crystal & symmetry & system & method & remark & result \\
\hline
C & Fd-3m & B on C's site next to N on C's site, charge -1, spin 1/2, about Cs symmetry, nucleus: C with 4 C at 1.53 to 1.55 Å, 2.36 Å from the atom with the most spin & r2SCAN on HSE06 geometries & in a test radical the isotropic part was over 25% off the all-electron value & isotropic ¹³C hyperfine coupling a 34.5 MHz; axial ¹³C hyperfine coupling b (A∥ = a + 2b) 2.33 MHz \\
4H-SiC & P63mc & Ir on Si's site, 4H polytype, charge 0, spin 1/2, on the hexagonal site of Si, about Cs symmetry, nucleus: C with 3 Si at 1.84 to 1.86 Å and 1 Ir at 2.05 Å, 2.05 Å from the atom with the most spin & DD-PBE0 on HSE06 geometries & - & isotropic ¹³C hyperfine coupling a 25.0 MHz; axial ¹³C hyperfine coupling b (A∥ = a + 2b) 11.8 MHz; net spin on the atom (in its Voronoi cell) 0.132 electrons \\